According to r2SCAN, HfNbMn2 (P4/mmm) (remark: doubtful: two programs disagree under PBEsol) has a refractive index at 589 nm of 4.827, an extinction coefficient at 589 nm of 3.109 and an extinction coefficient at 193 nm of 2.860. According to HSE06, Fe6AlGa (Pmmm) (superlattice, 3/3 stacking) (remark: doubtful: it includes the strain energy of another functional's geometry) has a formation energy of -0.01 eV per atom. At the r2SCAN level, CoNiAlSi2 (P2/c) (superlattice, 2/2 stacking) shows a volume of 12.3 Å³ per atom. According to HSE12s+SOC, LaRu2AsSi (I4mm) has a theoretical band gap of 0.00 eV.